Q: What does r2SCAN shifted to the HSE06 gap with spin–orbit coupling give for Fr2ICl [R-3m]?
A: The long-wavelength refractive index is 1.69, the electronic part of the relative permittivity (ε_el) is 2.87, the optical constant n at 589 nm is 1.73, the birefringence in the long-wavelength limit is 0.010, the birefringence at 589 nm is 0.012 and the Abbe number is 30.